{"compound": "BeO", "space_group": "P63mc", "system": "temperature: 300, grain: 20", "method": "DFT-r2SCAN", "highest principal lattice thermal conductivity (LTC) at 300 K from an r2SCAN phonon BTE calculation [W/m-K]": 340.43, "directionally averaged lattice thermal conductivity κ_l at 300 K for a monoisotopic composition (Peierls–Boltzmann equation, r2SCAN) [W/m-K]": 318.98, "4-phonon to total scattering rate ratio for heat-carrying modes (phonon BTE, r2SCAN, 300 K) [%]": 4.6, "MFP below which phonons contribute 50% of κ_lat at 300 K (r²SCAN, BTE) [nm]": 95.4, "r2SCAN-BTE κ_l ∥ a at 300 K [W/m-K]": 340.43, "b-axis lattice thermal conductivity at 300 K from the Boltzmann transport equation with r2SCAN [W/m-K]": 340.43, "lab value": "BeO (bromellite, P63mc): thermal conductivity 370 W/(m K) (in the basal plane)"}
{"compound": "Ti3O2N2", "space_group": "Cmmm", "method": "DFT-r2SCAN", "ratio of the two largest principal plasma energies (smaller/larger)": 0.95, "flat-surface absorptance averaged over the solar spectrum [%]": 51, "daylight transmittance at a film thickness of 200 nm [%]": 1, "plasmonic figure of merit −ε′/ε″ at 555 nm": 0.00, "power reflection coefficient at 555 nm [%]": 19, "reflectance difference between polarizations at 555 nm [points]": 13}
{"compound": "MnCu5AgBe3", "space_group": "P4mm", "method": "DFT-r2SCAN", "volumetric mass density [g/cm^3]": 7.66, "crystal binding energy relative to isolated atoms [eV atom⁻¹]": 3.72, "DOS(E_F) [per eV per atom]": 0.291}
{"compound": "(01-12) SbPo2Te2 surface", "space_group": "R-3m", "method": "r²SCAN+rVV10", "surface energy per unit area [J m-2]": 0.28}
{"compound": "(001) HfSn2S4 surface", "space_group": "Pnma", "method": "r²SCAN+rVV10", "surface energy per unit area [J m-2]": 0.23}
{"compound": "InAlMoO6", "space_group": "Pbcn", "method": "r²SCANh", "cell volume per atom [Å3/atom]": 10.6}
{"compound": "LuSi3O", "space_group": "P-3m1", "method": "r²SCAN+rVV10", "bulk modulus B_0 [GPa]": 110}
{"compound": "(10-14) CaTaN2 surface", "space_group": "R-3m", "method": "DFT-r2SCAN", "surface energy per unit area [J m-2]": 0.98}
{"compound": "Al2Te5", "space_group": "I4/m", "method": "r²SCAN+rVV10", "calculated VBM–CBM gap [eV]": 1.46}
{"compound": "(0001) ScIrS3 surface", "space_group": "R-3", "method": "DFT-r2SCAN", "surface energy per unit area [J m-2]": 0.29}
{"compound": "CuZnS2", "space_group": "I-42d", "method": "r²SCAN, from the optical spectrum", "Drude plasma frequency [eV]": 3.60}
{"compound": "CeCmO4", "space_group": "P4/mmm", "system": "temperature: 300", "method": "DFT-r2SCAN", "remark": "without scattering by spins", "highest principal lattice thermal conductivity (LTC) at 300 K from an r2SCAN phonon BTE calculation [W/m-K]": 11.73, "directionally averaged lattice thermal conductivity κ_l at 300 K for a monoisotopic composition (Peierls–Boltzmann equation, r2SCAN) [W/m-K]": 11.55, "r2SCAN-BTE κ_l ∥ a at 300 K [W/m-K]": 11.73, "b-axis lattice thermal conductivity at 300 K from the Boltzmann transport equation with r2SCAN [W/m-K]": 11.73, "c-axis lattice thermal conductivity at 300 K from the Boltzmann transport equation with r2SCAN [W/m-K]": 11.16}